## CuInAl₄O₈ (F4̄3m)
GGA-PBEsol results
calculated width of the largest electronic gap close to E_F: 1.094 eV
calculated HOMO-LUMO gap: 0.000 eV

## Ni₂CuAl₅ (R3m)
r²SCAN+rVV10 results
D(E) averaged from about 0.2 eV below to about 0.2 eV above E_F: 0.394 states/eV per atom

## TaMoN₂ (P3̄m1), (112̄0) facet, 5.7 Å thick
r2SCAN meta-GGA results
mean NN distance: 2.070 angstrom
z_max − z_min of the slab's atomic positions: 4.075 angstrom
shortest nearest-neighbor distance: 2.027 angstrom

## Sr2MgAu3Ga4 (P-4m2), neutral Mg interstitial, 30-atom cell
GGA-PBEsol results
max. displacement of host atoms: 0.674 angstrom

## YRh4Ge2 (P42/mnm), (001) surface, 7.7 Å film
r2SCAN meta-GGA results
specific surface energy: 2.01 J/m^2

## CoNi₃Cu₂ (Pmn2₁), (100) facet, 6.2 Å thick
r2SCAN meta-GGA results
net spin moment: 0.66 μB per atom

## Ti₂Ta₂Zn (Fmmm), (010) facet, 8.7 Å thick
r2SCAN meta-GGA results
mean NN distance: 2.728 angstrom
z_max − z_min of the slab's atomic positions: 6.463 angstrom
shortest nearest-neighbor distance: 2.617 angstrom

## NbV₇B₈ (C2)
r2SCAN meta-GGA results
average distance d_avg from V to the 7 nearest atoms: 2.270 angstrom
average distance d_avg from Nb to the 7 nearest atoms: 2.316 angstrom

## YPdAuIn (F4̄3m), (110) facet, 9.6 Å thick
rev-vdW-DF2 results
remark: doubtful: it includes the strain energy of another functional's geometry
specific surface energy: 1.17 J/m^2

## HfZr₃Au₂ (P4mm), (110) facet, 9.2 Å thick
r2SCAN meta-GGA results
specific surface energy: 1.89 J/m^2

## BaPtSnGe₂ (I4mm), neutral antisite Ge on the Pt sublattice (GePt), 25 atoms per supercell
HSE06 hybrid DFT results
D(E) averaged from about 0.4 eV below to about 0.4 eV above E_F: 0.283 states/eV per atom

## Re2SeTe3 (P-1), neutral Te interstitial, 36-atom cell, from the pure elements
rVV10 results
defect formation energy: 2.99 eV